Simulation summary

orthorhombic TaZrSi2 (Pmm2) by PBEsol (remark: doubtful: it includes the strain energy of another functional's geometry) → formation energy -0.43 eV per atom
palmierite-type strontium orthovanadate by PBE (remark: doubtful: it includes the strain energy of another functional's geometry) → formation energy -2.88 eV per atom
monoclinic ordered Hf0.5Ti0.5VO4 (Cm) by r²SCAN (remark: doubtful: it includes the strain energy of another functional's geometry) → formation energy -3.05 eV per atom
PtPdGeSi (Pm) by PET-OMAD-S (machine-learned potential) → formation energy -0.60 eV per atom
langasite-type Ba3Ga3Si2NbO14 by LAK (remark: doubtful: it includes the strain energy of another functional's geometry) → formation energy -2.95 eV per atom
monoclinic ordered NiPtGe0.5Si1.5 (Pm) by PBEsol (remark: doubtful: it includes the strain energy of another functional's geometry) → formation energy -0.59 eV per atom
rhombohedral LuTeF (R-3m) by SevenNet-l3i5 (machine-learned potential) → formation energy -2.51 eV per atom
rhombohedral ordered CdS0.5Se0.5 (R3m) by PBEsol → formation energy -0.58 eV per atom
trigonal RhLiRb2Cl6 (P-3m1) by PET-MAD-S 1.6 (machine-learned potential) → formation energy -1.74 eV per atom
SnSi4Ge5 (R3m) by PBE (remark: doubtful: it includes the strain energy of another functional's geometry) → formation energy 0.09 eV per atom
tetragonal NbYSe4 (P-4m2) by PBE (remark: doubtful: it includes the strain energy of another functional's geometry) → formation energy -0.96 eV per atom
rhombohedral ZrBi2PbO6 (R32) by PBEsol → formation energy -1.62 eV per atom
monoclinic ordered NiSi0.25Ge0.75 (Pm) by PET-OMat-S (machine-learned potential) → formation energy -0.33 eV per atom
trigonal ordered TlGaS0.25Se1.75 (P3m1) by PET-OMat-S (machine-learned potential) (remark: doubtful: it includes the strain energy of another functional's geometry) → formation energy -0.32 eV per atom
ferroelectric orthorhombic hafnium oxide by SCAN (remark: doubtful: it includes the strain energy of another functional's geometry) → formation energy -3.90 eV per atom [experiment: HfO2 (monoclinic, P21/c): formation enthalpy -1144.7 kJ/mol (298 K)]
rhombohedral potassium iodate, started as R3 by PBE → formation energy -0.89 eV per atom [experiment: KIO3 (P1): formation enthalpy -501.4 kJ/mol (298 K)]
trigonal ordered Sc0.5Ga0.5N (P3m1) by LAK → formation energy -1.20 eV per atom
orthorhombic ordered Mg1.5Cd1.5SnO4 (Pmm2) by PBE → formation energy -1.50 eV per atom
TaWCN (Pmm2) by PBE → formation energy -0.64 eV per atom
trigonal ordered Ti1.5Hf1.5C2Si (P3m1) by AM05 → formation energy -0.91 eV per atom
orthorhombic C2Si3 (Imm2) by r²SCAN → formation energy 0.32 eV per atom
MoTaS2Se2 (P-6m2) by PBE+D3(BJ) → formation energy -0.86 eV per atom
rhombohedral VZr4N5 (R-3m) by TPSS (remark: doubtful: it includes the strain energy of another functional's geometry) → formation energy -1.65 eV per atom
B2 FeCo by r²SCAN (remark: doubtful: it includes the strain energy of another functional's geometry) → formation energy -0.22 eV per atom